ordered In0.5Al0.5S (C2/c, #15); DFT (r2SCAN); density: 3.45 g/cm³; energy above competing phases: 52 meV/atom; cohesive energy: 3.93 eV/atom
Cl2 K5 S4 Sb1 (Amm2, #38); r2SCAN+rVV10; density: 2.25 g/cm³; energy above competing phases: 54 meV/atom; cohesive energy: 3.29 eV/atom
Ce2IrN3 (cerium iridium nitride) (Immm, #71); DFT (r2SCAN); density: 10.08 g/cm³; cohesive energy: 6.19 eV/atom; states at Fermi level: 0.728 per eV per atom
CaMgP2 (calcium magnesium phosphide) (R-3m, #166); DFT (r2SCAN); density: 2.54 g/cm³; energy above competing phases: 474 meV/atom; cohesive energy: 3.24 eV/atom; states at Fermi level: 0.50 per eV per atom